Simulation summary

At the LAK on r2SCAN geometries level, an O atom (bonded to 3 In and 1 Zn; 2.69 Å from the defect) at two interstitial H from a split H2 (charge 0; as one H on metal and a hydroxyl; the metals nearest to either H are In at 1.8 Å, Zn at 2.3 Å, Zn at 2.4 Å, In at 2.8 Å and In at 2.8 Å) in a-In-Zn-O (cation ratio In:Zn = 5:1) (remark: such values missed their lab check; a learned potential made the glass; the sign means little, as η is near 1) shows a C_Q (e²qQ/h) of ¹⁷O of -2.26 MHz.

At the harmonic transition-state theory on r2SCAN+rVV10//rev-vdW-DF2 level, the Cl dissociation step SiClN(C(CH3)(NCH(CH3)2))(CH(CH3)2)(ad) → SiN(C(CH3)(NCH(CH3)2))(CH(CH3)2)(ad) + Cl(ad) on the Co/Si-terminated CoSi2(110) slab (remark: the same calculation in rev-vdW-DF2 missed its lab check on barriers; an earlier saddle may be higher; no saddle was found on the path) shows a lg(k_fwd/s⁻¹) at 200 °C of 7.2, a lg(k_fwd/s⁻¹) at 300 °C of 8.4, a lg(k_fwd/s⁻¹) at 400 °C of 9.3 and a log10 of the reverse rate constant in s⁻¹ at 300 °C, per site at unit coverages of 2.7.

At the DFT (PBEsol) level, the band of the antisymmetric Si-N stretch of NH bonded to two Si (mixed with the bend of NH bonded to two Si; 9 modes per cell) on β-Si3N4(0001) surface terminated with 6.0 NH2 and 6.0 NH per nm² (slab model with a cell area of 1.5 nm²) (remark: such values missed their lab check in r2SCAN+rVV10) shows a mean harmonic wavenumber weighted by IR intensity of 938 cm⁻¹.

According to ωB97M-V//r2SCAN+rVV10 with a CCSD(T) cluster correction, the reaction O-H* + SbBr3 → O-SbBr2* + HBr (first ligand exchange) on α-cristobalite SiO2(101) with 4.9 single silanols per nm² (1.63 nm² cell) (remark: not checked against measurements) has an adsorption energy prior to reaction, negative for binding of -0.72 eV, a reaction energy from separated reactants to separated products of 0.25 eV, a reaction energy from separated reactants to adsorbed products, before desorption of -0.23 eV and a desorption energy of the volatile product of 0.48 eV.

At the r2SCAN ΔSCF on r2SCAN+rVV10 geometries level, an O atom (bonded to C; O-C 1.13 Å) of intact adsorbed Mo(CO)6 on bare β-Ga2O3(010) (coverage 0.73 per nm²) (remark: its lab check passed, but had no case like this; the surface is metastable, as it has a lower form) shows an O 1s initial-state shift vs. the substrate line of 3.66 eV.

At the CCSD(T) with measured sublimation enthalpies level, the reaction Ir(CH2CHCH2)3(g) + 3/2 CH3OH(g) → Ir(s) + 3 CH3CHCH2(g) + 3/2 HCHO(g) shows a ΔH(298 K) of reaction of -0.34 eV.

According to PBEsol ΔSCF on r2SCAN+rVV10 geometries, a Cl atom (bonded to Cl) of intact adsorbed Cl2 on clean monoclinic ZrO2(-111) slab (θ = 0.75 nm⁻²) (remark: its lab check passed, but had no case like this; at best metastable, as a reacted form is lower; less sure, as electrons probably drifted into a level that the hole pulls down) has a Cl 2p3/2 binding energy (referenced to the vacuum level of the adsorbate-free surface, calibrated to one measured line) of 204.89 eV.

At the binary-encounter-Bethe (BEB) theory on G0W0 levels//ωB97X-D3(BJ) level, gaseous Hf(OtBu)2 (name: bis(tert-butoxo)hafnium) (remark: not checked against measurements) shows an electron collisional ionisation rate coefficient in a Maxwellian plasma with kT_e = 2 eV of 2.7e-15 m³/s, an electron collisional ionisation rate coefficient in a Maxwellian plasma with kT_e = 3 eV of 1.2e-14 m³/s, an electron collisional ionisation rate coefficient in a Maxwellian plasma with kT_e = 5 eV of 5.7e-14 m³/s and an electron collisional ionisation rate coefficient in a Maxwellian plasma with kT_e = 10 eV of 2.5e-13 m³/s.